{"compound": "intermetallic ScAl", "space_group": "Pm-3m", "system": "Na diffusing by the vacancy mechanism, substitutional on the Sc site, paired with V_Sc", "method": "r²SCAN", "remark": "not checked against measurements", "binding energy of the solute–vacancy pair (positive values mean binding) [eV]": 0.04}
{"compound": "amorphous form of HfOF2", "system": "reaction Hf* + 4 F* + HCOOH(g) → Hf vacancy + HfF3(HCOO)(g) + HF(g) at a top Hf atom (originally bonded to 6 F), surface unit cell of 1.39 nm²", "method": "rev-vdW-DF2//r2SCAN+rVV10", "remark": "r2SCAN+rVV10 missed its lab check on which materials etch; one site of one small amorphous model", "overall reaction energy per atom removed [eV]": 2.51}
{"compound": "SiH3N(CH3)2* dissociation to SiH2N(CH3)2* + H* over Br-precovered (8.8 nm⁻²), Si-terminated C54-TiSi2(111)", "system": "1.36 nm² surface supercell", "method": "harmonic transition-state theory on RPBE//rev-vdW-DF2", "remark": "the layer has a lower arrangement that the search missed; the surface itself rearranges; the search may have missed a lower arrangement of the layer; may include a further rebuilding of the surface; the layer is metastable; may be too fast, as any rise to the separated fragments isn't counted", "decadic logarithm of the reactive sticking coefficient at 300 °C in the absence of blocking by the layer": -22.5}
{"compound": "hydroxylated monoclinic HfO2(-111), with 2.3 terminal OH and 2.3 bridging OH per nm²", "system": "band of the Hf-O stretch of OH bonded to two Hf (one mode per cell) at the reacting site before the step O-MoF5* + H2O → O-MoF4(OH)* + HF (earlier: MoF6 binds at O-H and loses F as HF), 1.3 nm² cell", "method": "r2SCAN+rVV10", "remark": "other bonds also changed, which the equation doesn't show", "bond length averaged over the stretching bonds [Å]": 2.080, "longitudinal Cartesian force constant between the bonded atoms [eV/Å²]": 9.4}